Computed values

Crystal & Space group & Functional & Result \\
\hline
monoclinic SrMgAsO4F & C2/c, no. 15 & GGA-PBEsol & GH 35.79 GPa; Young's modulus E in the Hill approximation 94.28 GPa; VRH Poisson's ratio 0.317; longitudinal sound velocity vl (polycrystalline) 5.556 km/s; vt (polycrystal) 2.876 km/s \\
cubic Hf3ZrCN3 & Pm-3m, no. 221 & GGA-PBEsol & computed E_gap 0.00 eV \\